First-principles data

formula; space group; case; method; result
Li3NbSe4; Pna21; -; derived from HSE06, and from the study of doping limits (r²SCAN+rVV10, against HSE06's band edges); energy span from the hole-doping limit to the electron-doping limit 0.66 eV
SrLaGaO₄; Cmcm; -; r2SCAN; mean atomic volume 13.3 A^3/atom
Cs₂AuF; Pnma; -; r²SCAN+rVV10; "shear modulus 6 GPa; E-modulus 17 GPa"
NaMg₂Zr₂TaN₆; Fddd; -; r2SCAN; calculated bandgap 0.80 eV
Pr₄Y₃Ni₃; P6₃mc; -; r2SCAN; formation energy per atom -0.16 eV atom⁻¹
Sr₂Mg₂Sb₂Te; R3̄m; (011̄5)-oriented surface; r²SCAN+rVV10; ionization energy 4.15 eV
Zr₃Fe₅Co₃Al; R3m; -; r2SCAN; "density 7.47 g/cc; formation energy with respect to competing phases 84 meV atom⁻¹; atomization energy per atom 5.07 eV atom⁻¹; density of states at the Fermi level 0.68 per eV per atom"
BAs₃O₆; P1; -; HSE06; "calculated minimum direct band gap 5.59 eV; calculated energy gap including spin-orbit interaction 5.59 eV; density 2.75 g/cc; formation energy with respect to competing phases 21 meV atom⁻¹"
Ca₂LaReO₄(PO₄)₂; I4₁/amd; -; r2SCAN; "density 4.45 g/cc; formation energy with respect to competing phases 45 meV atom⁻¹; atomization energy per atom 5.96 eV atom⁻¹"
CsMgAs; P4/nmm; -; r²SCAN+rVV10; "density 4.25 g/cc; atomization energy per atom 2.74 eV atom⁻¹"
FeAl₆Ge₄S₁₂; I4̄3m; -; r²SCAN+rVV10; bulk modulus B_0 68 GPa
ThGeS₄; I4₁/a; -; r²SCAN+rVV10; magnetization M 0.00 μB per atom
Sc2W7; I4/mmm; (001) surface; r²SCAN+rVV10; surface energy σ 1.00 J/m²
Mg2CdTe3; Pnnm; -; r²SCAN+rVV10; bulk modulus B_0 35 GPa
ScTaGe4; Amm2; (100) surface; r2SCAN; r2SCAN molecular adsorption energy of H₂ -0.53 eV
Cs₂Cu₂TiGeO₆; P2₁/m; (001)-oriented surface; r2SCAN; "ionization potential (semilocal DFT) 2.15 eV; χ (semilocal DFT) 0.89 eV"
BeZnSi₂As₄; Pc; (011)-oriented surface; r2SCAN; surface energy σ 0.94 J/m²
In₂Al₃As₅; Pmn2₁; -; G0W0@r²SCAN (with r²SCAN's spin-orbit coupling added); "smallest direct bandgap in single-shot GW (G₀W₀) with spin–orbit effects 1.39 eV; smallest vertical gap minus band gap by single-shot GW including spin-orbit effects 0.00 eV"
Sc₉Al; Amm2; -; r2SCAN; formation energy per atom -0.06 eV atom⁻¹
Ca₃Sc₂Si₃O₁₂ garnet; -; -; r²SCAN+U, at the ground state's structure; estimated depth of the Ce³⁺ 5d level below the conduction band edge 1.00 eV
BiRh₃Te₂; Cmcm; -; r²SCAN+rVV10; "density 10.68 g/cc; formation energy with respect to competing phases 47 meV atom⁻¹; atomization energy per atom 4.48 eV atom⁻¹; density of states at the Fermi level 0.56 per eV per atom"
NaCuS₂; C2/m; (203̄)-oriented surface; r2SCAN; vacuum work function 5.19 eV
LaLu2O3N; Pnma; -; HSE06; "calculated minimum direct band gap 2.61 eV; calculated energy gap including spin-orbit interaction 2.61 eV"
BaCaZn; P-3m1; -; r2SCAN; mean atomic volume 41.1 A^3/atom